According to r²SCAN, the point defect F_{i} in B3 Pd7 [P6_3mc] has a ΔV_rel(F_i) of 19.6 Å^3 and a change in the cell's net magnetic moment due to a single fluorine interstitial of 0.00 μ_B. According to r²SCAN, the point defect F_{i} in monoclinic tridymite (silica) [Cc] has a ΔV_rel(F_i) of 18.7 Å^3 and a change in the cell's net magnetic moment due to a single fluorine interstitial of 1 μ_B. According to r²SCAN, interstitial F in bixbyite In2O3 [Ia-3] has a ΔV_rel(F_i) of 5.9 Å^3 and a change in the cell's net magnetic moment due to a single fluorine interstitial of 1 μ_B. According to r²SCAN, interstitial F in orthorhombic LaInO3 [Pnma] has a ΔV_rel(F_i) of 9.1 Å^3 and a change in the cell's net magnetic moment due to a single fluorine interstitial of 1 μ_B. According to r²SCAN, interstitial F in Co10GaB3 [Fm-3m] has a ΔV_rel(F_i) of 6.1 Å^3 and a change in the cell's net magnetic moment due to a single fluorine interstitial of 1.48 μ_B. At the r²SCAN level, the point defect F_{i} in gadolinium indate [P6_3cm] shows a ΔV_rel(F_i) of 3.4 Å^3 and a change in the cell's net magnetic moment due to a single fluorine interstitial of -0.28 μ_B. At the r²SCAN level, the point defect F_{i} in As1 Nb1 Te1 [Immm] shows a ΔV_rel(F_i) of 12.8 Å^3 and a change in the cell's net magnetic moment due to a single fluorine interstitial of 0.00 μ_B. At the r²SCAN+rVV10 level, the point defect F_{i} in ordered Cd0.5Zn0.5Te [I-42d] shows a ΔV_rel(F_i) of 1.6 Å^3 and a change in the cell's net magnetic moment due to a single fluorine interstitial of 0.00 μ_B. According to r²SCAN, the point defect F_{i} in Ni1 Pd1 Si2 [P2_1/m] has a ΔV_rel(F_i) of 14.9 Å^3 and a change in the cell's net magnetic moment due to a single fluorine interstitial of 0.00 μ_B. According to r²SCAN, the point defect F_{i} in Hf1 N1 Ta2 [P4/nmm] has a ΔV_rel(F_i) of 5.4 Å^3 and a change in the cell's net magnetic moment due to a single fluorine interstitial of 0.00 μ_B. According to r²SCAN+rVV10, interstitial F in Mg4CdTe5 [P3m1] has a ΔV_rel(F_i) of -1.5 Å^3 and a change in the cell's net magnetic moment due to a single fluorine interstitial of 0.00 μ_B. At the r²SCAN level, the point defect F_{i} in Co7 Ni1 Si16 [Fm-3m] shows a ΔV_rel(F_i) of 14.7 Å^3 and a change in the cell's net magnetic moment due to a single fluorine interstitial of 0.00 μ_B. At the r²SCAN+rVV10 level, the point defect F_{i} in Cd2 Mg1 S1 Se2 [Cmc2_1] shows a ΔV_rel(F_i) of 1.0 Å^3 and a change in the cell's net magnetic moment due to a single fluorine interstitial of 0.00 μ_B. According to r²SCAN, interstitial F in Sr6Cu3N5 [P42mc] has a ΔV_rel(F_i) of 5.8 Å^3 and a change in the cell's net magnetic moment due to a single fluorine interstitial of 0.91 μ_B. At the r²SCAN+rVV10 level, the point defect F_{i} in Sn5 Te7 [C2/m] shows a ΔV_rel(F_i) of 75.3 Å^3 and a change in the cell's net magnetic moment due to a single fluorine interstitial of 0.00 μ_B. According to r²SCAN+rVV10, interstitial F in MgHg2Cd2Te5 [I-4m2] has a ΔV_rel(F_i) of -2.7 Å^3 and a change in the cell's net magnetic moment due to a single fluorine interstitial of 0.00 μ_B.